When InSb (F-43m) with Cd on 6.25% of the In sites (9.0×10²⁰ cm⁻³) (periodic array of neutral dopants, at the undoped r2SCAN+rVV10 lattice, no spin-orbit coupling) is calculated with LAK on r2SCAN geometries (remark: the same calculation in HSE06 missed its lab check), the computed band gap change of the undoped host at the same hole concentration in a jellium background is -0.004 eV, the optical band gap widening (undoped host, same hole concentration, jellium background) is 0.595 eV, the optical effective mass of the undoped host with the same number of holes in a jellium background is 0.408 m_0 and the unscreened plasma frequency ħω_p (undoped host, same hole density, compensating jellium) is 1.75 eV.